A substitutional Cu impurity at the Zn site complexed with a substitutional S impurity at the O site in wurtzite ZnO (charge 0, spin 1/2, about Cs symmetry, nucleus: Zn with 3 O at 1.96 Å and 1 S at 2.25 Å, 3.66 Å from the atom with the most spin, mean of 2 alike) was studied in DD-PBE0 on HSE06 geometries, where its ⁶⁷Zn electric quadrupole coupling e²qQ/h equals 8.23 MHz and its spin-up minus spin-down electron count in the atom's Voronoi cell equals 0.002 electrons.